| Crystal | System | Theory | Remark | BE(C 1s) relative to the Fermi edge with single-line experimental calibration [eV] |
|---|---|---|---|---|
| clean (110) surface of tungsten | C atom (bonded to 2 H, C and Ru; one of 2 alike) of intact adsorbed tricarbonyl(2,3-dimethylbutadiene)ruthenium, at a coverage of 0.88/nm² | PBEsol ΔSCF on r2SCAN+rVV10 geometries | its lab check passed, but had no case like this; at best metastable, as a reacted form is lower | 283.81 |